Simulation summary

r²SCAN predicts that SnSiO4 (space group P2) (+1% uniaxial strain along [010]) has a conduction-band effective mass of 0.49 m_0.
rev-vdW-DF2 gives MoSeTe (space group P-6m2, #187) a conduction-band effective mass of 0.71 m_0.
r²SCAN gives Sn5CdS6 (space group Pm, #6) ((010) biaxial strain, ε = -0.75%) a conduction-band effective mass of 0.39 m_0.
PBE+D3(BJ) predicts that LiK5Se3 (space group P-62m, #189) has a conduction-band effective mass of 0.30 m_0.
GGA-PBEsol predicts that InGe2TaO6 (space group P4/mmm) has a conduction-band effective mass of 0.26 m_0.
r²SCAN predicts that Al2GaInO6 (space group Cm, #8) (+2.25% [001]/[010] shear strain) has a conduction-band effective mass of 0.32 m_0.
GGA-PBE predicts that AlB2N3 (space group Fmm2) (at 1 GPa) has a conduction-band effective mass of 0.48 m_0.
vdW-DF gives MgCdGe2O6 (space group R3) a conduction-band effective mass of 0.25 m_0.
r²SCAN gives Al2ScIn3N6 (space group C2) a conduction-band effective mass of 0.21 m_0.
rev-vdW-DF2 gives ordered Ge0.25Si0.75O2 (space group Cmmm, #65) ((001) biaxial strain, ε = -0.8%) a conduction-band effective mass of 0.42 m_0.
PBEsol+D3 predicts that Al3PAs2 (space group Cmc21, #36) (uniaxial [010] strain of -1.5%) has a conduction-band effective mass of 0.31 m_0.
GGA-PBE predicts that NbScO4 (space group P-4m2, #115) (remark: doubtful) has a conduction-band effective mass of 0.64 m_0.
GGA-PBEsol predicts that GeSi6 (space group R3m, #160) ((0001) biaxial strain, ε = +1%) has a conduction-band effective mass of 0.27 m_0.
r²SCAN gives Ti2ThO6 (space group C2/c, #15) (+1% [010] uniaxial strain, lateral dimensions fixed) a conduction-band effective mass of 3.20 m_0.
r²SCAN gives Pb2SnSe2Te (space group P3m1, #156) a conduction-band effective mass of 0.14 m_0.
Measurements on unstrained SiC (zincblende, F-43m) find an electron mass of 0.31 m_e. GGA-PBE predicts that 3C-SiC (uniaxial [001] strain of -1%) (remark: doubtful: the result may have an error that comes from the set-up or the analysis) has a conduction-band effective mass of 0.30 m_0.
BLYP predicts that scheelite-type AgTcO4 (space group I41/a) (at 3 GPa) has a conduction-band effective mass of 1.03 m_0.
AM05 gives PbSnO3 (space group Amm2, #38) ((001) biaxial strain, ε = -1.2%) a conduction-band effective mass of 0.25 m_0.
r²SCAN predicts that Ti2ZrBa3O9 (space group Pmm2, #25) (uniaxial [001] strain of +2%) has a conduction-band effective mass of 0.81 m_0.
BLYP predicts that tetragonal SrZrO3 (space group I4/mcm) has a conduction-band effective mass of 0.70 m_0.
r²SCAN predicts that BiZrBaNaO6 (space group P4/nmm, #129) (uniaxial [110] strain of -1%) has a conduction-band effective mass of 0.38 m_0.
GGA-PBE gives orthorhombic SnSrO3 (space group Pnma, #62) a conduction-band effective mass of 0.40 m_0.
r²SCAN predicts that GeBiSb3Te7 (space group P3m1, #156) (remark: doubtful: the gap is so narrow that the bands may be inverted) has a conduction-band effective mass of 0.07 m_0.
PBE+D3(BJ) predicts that In2Cd2O5 (space group P-3m1, #164) has a conduction-band effective mass of 0.16 m_0.
GGA-PBEsol gives Sn2GeSiO8 (space group Cmmm) (remark: doubtful: the differences between the cells may be largely numerical noise or rounding) a conduction-band effective mass of 0.23 m_0.
GGA-PBEsol predicts that MoW2O9 (space group Cmmm, #65) (remark: doubtful: the gap is so narrow that the bands may be inverted) has a conduction-band effective mass of 0.22 m_0.
GFN1-xTB (tight binding) predicts that ZrSi2N4 (space group Pm, #6) (uniaxial [010] strain of -3.6%) (remark: doubtful) has a conduction-band effective mass of 3.73 m_0.
GGA-PBEsol gives Ga2MgGeN4 (space group I-4, #82) a conduction-band effective mass of 0.19 m_0.
PBEsol+U gives ordered ZnSe0.5Te0.5 (space group P3m1, #156) a conduction-band effective mass of 0.12 m_0.
GGA-PBEsol gives a 2D sheet of GaInSSe (strained -1% along both in-plane axes) a conduction-band effective mass of 0.22 m_0.
AM05 predicts that fluorite HfO2 has a conduction-band effective mass of 0.80 m_0.
mBJ gives Pb2HfTiO6 (space group Fm-3m) (+1.2% uniaxial strain along [110]) (remark: doubtful) a conduction-band effective mass of 1.12 m_0.